First-principles data

| crystal | space group | theory | result |
|---|---|---|---|
| orthorhombic ZrPtGe | Pnma | r2SCAN | width of the hyperbolic range of photon energy 0.00 eV; chroma C* 3; lightness L* 76; redness a* 3; yellowness b* 1; share of sunlight that a flat surface absorbs 47 % |
| trigonal Rb2TiF6 | P-3m1 | r2SCAN | energy of formation -3.54 eV/atom |